Calculated properties

r²SCAN predicts that tetragonal Mn10B4GaGe [I422] has a density of states within about 0.4 eV of the Fermi level of 0.498 states/eV per atom, a spin polarisation near the Fermi level of 15.01 %, a largest spin moment on one atom of 2.858 μB and an energy of mixing from Mn5B2Ga and Mn5B2Ge in the I4/mcm structure of -0.491 meV/atom.
HSEsol predicts that a (10-10) thin film of Hf6AgSb2 (≈13-Å-thick layer with the outermost Hf substituted by Ti, indices in the ordered crystal's lattice basis) (remark: doubtful) has a work function of 3.82 eV.